DFT results

Calculations on a surface Si atom (bonded to 3 Si, and to Ru of the adsorbate; 0.2 Å below the adsorbate-free surface's top heavy atom) beside intact adsorbed RuCp2 on bare Si(100) in the p(2×2) buckled-dimer reconstruction (adsorption density 0.85 nm⁻²) with PBEsol ΔSCF on r2SCAN+rVV10 geometries (remark: its lab check passed, but had no case like this; partly dissociated, with a bond stretched by over 18%) yield a Si 2p3/2 core-electron binding energy (CEBE) from the adsorbate-free substrate's vacuum level on a scale anchored to one measured line of 104.25 eV and a ΔBE(Si 2p3/2) vs. the substrate peak of -0.09 eV.